According to DFT (PBEsol), Rh2B (space group Pnnm) has a formation enthalpy of -0.26 eV atom⁻¹.
According to mBEEF, Rb3HCl2 (space group P-3m1, no. 164) (remark: doubtful: it includes the strain energy of another functional's geometry) has a formation enthalpy of -1.60 eV atom⁻¹.
According to DFT-LDA, Ta4GaTe4S4 (space group F-43m, no. 216) has a formation enthalpy of -0.79 eV atom⁻¹.
According to DFT (PBEsol), monoclinic indium niobate has a formation enthalpy of -2.33 eV atom⁻¹.
According to hybrid DFT (HSE06), Hf2CuIn (space group I4/mmm, no. 139) (remark: doubtful: it includes the strain energy of another functional's geometry) has a formation enthalpy of -0.18 eV atom⁻¹.
According to DFT (PBEsol), Fr4Na3LiTe4 (space group I-42m, no. 121) has a formation enthalpy of -0.98 eV atom⁻¹.
At the HSE06+D3(BJ) level, a sheet of HfSbTe4 (space group C2/m) (1 layer) (remark: doubtful: it includes the strain energy of another functional's geometry) shows a formation enthalpy of -0.28 eV atom⁻¹.
At the hybrid DFT (HSE06) level, Ru4GeSi3 (space group P4/mmm, no. 123) (remark: doubtful: it includes the strain energy of another functional's geometry) shows a formation enthalpy of -0.72 eV atom⁻¹.
At the PET-OMat-S (machine-learned potential) level, Zr6CoRu3Sn6 (space group P-6, no. 174) shows a formation enthalpy of -0.50 eV atom⁻¹.
According to SOGGA, VPd5Au2 (space group I4/mmm, no. 139) (remark: doubtful: it includes the strain energy of another functional's geometry) has a formation enthalpy of -0.19 eV atom⁻¹.
At the PET-OMAD-S (machine-learned potential) level, SrPt2SnAs (space group P21/m, no. 11) shows a formation enthalpy of -0.77 eV atom⁻¹.
According to hybrid DFT (HSE06), Au5Sn (space group R32, no. 155) (remark: doubtful: it includes the strain energy of another functional's geometry) has a formation enthalpy of -0.04 eV atom⁻¹. Experiment gives it a formation enthalpy of -0.0601 eV/atom (ζ′, hcp).